r2SCAN meta-GGA gives BaPdSnSi2 (space group I4mm, tetragonal) ([001]–[110] shear strain: +3%) a density of states within about 0.2 eV of the Fermi level of 0.346 states/eV per atom, an energy relative to the unstrained cell of 3.005 meV/atom and a shear stress of 1.404 GPa.

rev-vdW-DF2 predicts that Li2ZnAsS4 (space group I-42m) (remark: doubtful: the average over energy may be far from the value at the Fermi level itself, and can even change the other way) has a density of states within about 0.2 eV of the Fermi level of 0.382 states/eV per atom.

MS-B86bl gives YHfIn2 (space group P4/mmm, tetragonal) a density of states within about 0.2 eV of the Fermi level of 0.804 states/eV per atom and a mean Fermi velocity of 3.607 10⁵ m/s.

DFT-LDA gives Nb3Mo3Al2 (space group Pmm2) a density of states within about 0.2 eV of the Fermi level of 0.955 states/eV per atom.

HSE06 hybrid DFT predicts that Gd3GaO (space group Pm-3m) (remark: not the ground state) has a density of states within about 0.2 eV of the Fermi level of 0.461 states/eV per atom, a spin polarisation near the Fermi level of 39.25 %, a shear modulus (Hill average) of 26.23 GPa, a Young's modulus (Hill average) of 70.79 GPa, an elastic constant C11 of 121.6 GPa and an elastic constant C12 of 56.60 GPa.

SCAN predicts that Mo3Rh2Co (space group P-6m2) (at 8 GPa) has a density of states within about 0.2 eV of the Fermi level of 0.882 states/eV per atom, a spin polarisation near the Fermi level of -7.16 % and a largest spin moment on one atom of 1.059 μB.

HSE06 hybrid DFT predicts that Mg2PdNi (space group P4/mmm, tetragonal) has a density of states within about 0.2 eV of the Fermi level of 0.250 states/eV per atom.

vdW-DF-cx gives IrAg3 (space group Pm-3m, cubic) (remark: doubtful) a density of states within about 0.2 eV of the Fermi level of 0.784 states/eV per atom and a mean Fermi velocity of 4.232 10⁵ m/s.

LDA (VWN) predicts that BaIrTe (space group P-6m2, hexagonal) has a density of states within about 0.2 eV of the Fermi level of 0.886 states/eV per atom, a Drude plasma energy (mean over directions) of 3.846 eV, a Drude plasma energy (in the basal plane) of 4.625 eV, a Drude plasma energy (along c) of 1.271 eV, a resistivity times mean free path, ρλ (mean over directions) of 16.82 10⁻¹⁶ Ω m² and a resistivity times mean free path, ρλ (in the basal plane) of 12.24 10⁻¹⁶ Ω m².

PBEsol+SOC predicts that BaRhCoAs2 (space group I-4m2, tetragonal) has a density of states within about 0.2 eV of the Fermi level of 0.853 states/eV per atom.

DFT (PBEsol) gives RhAl5 (space group P-62m, hexagonal) a density of states within about 0.2 eV of the Fermi level of 0.553 states/eV per atom, a Drude plasma energy (mean over directions) of 5.529 eV, a Drude plasma energy (in the basal plane) of 5.823 eV, a resistivity times mean free path, ρλ (mean over directions) of 9.608 10⁻¹⁶ Ω m², a resistivity times mean free path, ρλ (in the basal plane) of 8.518 10⁻¹⁶ Ω m² and a resistivity times mean free path, ρλ (along c) of 12.91 10⁻¹⁶ Ω m².

DFT (PBEsol) predicts that LiAlGe (space group F-43m) has a density of states within about 0.2 eV of the Fermi level of 0.031 states/eV per atom, a shear modulus (Hill average) of 52.33 GPa, a Young's modulus (Hill average) of 121.7 GPa, an elastic constant C11 of 121.2 GPa, an elastic constant C12 of 29.51 GPa and an elastic constant C44 of 57.15 GPa.

PBEsol+SOC gives Ca2CrO4 (space group I4/mmm, tetragonal) a density of states within about 0.2 eV of the Fermi level of 0.333 states/eV per atom, a largest spin moment on one atom of 1.653 μB and a largest orbital moment on one atom, in size of 0.029 μB.

optB88-vdW predicts that TaVNi6 (space group Cmmm, orthorhombic) (+1% uniaxial strain parallel to [100]) has a density of states within about 0.2 eV of the Fermi level of 0.564 states/eV per atom.

LDA+U predicts that Mg2PdAg (space group P4/mmm, tetragonal) (remark: doubtful) has a density of states within about 0.2 eV of the Fermi level of 0.342 states/eV per atom and a mean Fermi velocity of 8.833 10⁵ m/s.

DFT (PBEsol) gives WPd4 (space group I4/m, tetragonal) a density of states within about 0.2 eV of the Fermi level of 0.744 states/eV per atom, a shear modulus (Hill average) of 96.27 GPa, a Young's modulus (Hill average) of 255.4 GPa, an elastic constant C11 of 347.1 GPa, an elastic constant C12 of 174.7 GPa and an elastic constant C13 of 207.7 GPa.

SCAN+rVV10 predicts that CsRbK2CuAs2 (space group R3m, rhombohedral) has a density of states within about 0.2 eV of the Fermi level of 0.425 states/eV per atom, a spin polarisation near the Fermi level of -97.41 % and a largest spin moment on one atom of 0.195 μB.

LDA (VWN) predicts that LiPdIn2 (space group Fm-3m) has a density of states within about 0.2 eV of the Fermi level of 0.263 states/eV per atom and a mean Fermi velocity of 10.44 10⁵ m/s.

DFT (PBEsol) predicts that NbCo4Al (space group F-43m, cubic) (+1.5% uniaxial strain parallel to [001]) has a density of states within about 0.2 eV of the Fermi level of 1.239 states/eV per atom, an energy relative to the unstrained cell of 1.777 meV/atom and a uniaxial stress, positive in tension of 3.163 GPa.

r2SCAN meta-GGA predicts that ScZr2Ga6 (space group P6/mmm) has a density of states within about 0.2 eV of the Fermi level of 0.334 states/eV per atom.

DFT-LDA gives AgTaWMo (space group Pmmm, orthorhombic) a density of states within about 0.2 eV of the Fermi level of 0.804 states/eV per atom and a mean Fermi velocity of 4.126 10⁵ m/s.

TM gives MgCu3B (space group Amm2, orthorhombic) a density of states within about 0.2 eV of the Fermi level of 0.365 states/eV per atom.

BEEF-vdW gives TaNb2Ti2N5 (space group P3m1, trigonal) (cell parameters taken from TaNb2V2N5) a density of states within about 0.2 eV of the Fermi level of 0.501 states/eV per atom.

PBEsol+SOC predicts that WGe (space group P2_13, cubic) has a density of states within about 0.2 eV of the Fermi level of 0.611 states/eV per atom.

HISS predicts that β-MoGe2 (space group I4/mmm, tetragonal) has a density of states within about 0.2 eV of the Fermi level of 0.052 states/eV per atom.

HSE12 gives SrAg4 (space group I4/mmm, tetragonal) a density of states within about 0.2 eV of the Fermi level of 0.274 states/eV per atom.

BLYP gives CdSc3O (space group Pm-3m, cubic) a density of states within about 0.2 eV of the Fermi level of 0.503 states/eV per atom, a shear modulus (Hill average) of 62.38 GPa, a Young's modulus (Hill average) of 152.3 GPa, an elastic constant C11 of 167.6 GPa, an elastic constant C12 of 52.45 GPa and an elastic constant C44 of 65.82 GPa.

PBEsol+SOC predicts that NdNi4Ag (space group F-43m, cubic) (remark: doubtful: the run may have ended in a false, metastable or unconverged electronic or spin state) has a density of states within about 0.2 eV of the Fermi level of 2.825 states/eV per atom and a largest spin moment on one atom of 0.018 μB.

r2SCAN+D3(BJ) gives BaCaN4 (space group C2) a density of states within about 0.2 eV of the Fermi level of 0.463 states/eV per atom.

LDA (VWN) predicts that Nb3CrC4 (space group Pm-3m, cubic) ((001) biaxial strain, ε = -2%) has a density of states within about 0.2 eV of the Fermi level of 0.454 states/eV per atom, a spin polarisation near the Fermi level of 17.29 % and a largest spin moment on one atom of 1.706 μB.

r2SCAN+rVV10 gives Mg2Ni3In (space group R-3m, rhombohedral) a density of states within about 0.2 eV of the Fermi level of 0.609 states/eV per atom.

vdW-DF-cx predicts that LaRhGe (space group I4_1md, tetragonal) has a density of states within about 0.2 eV of the Fermi level of 0.602 states/eV per atom.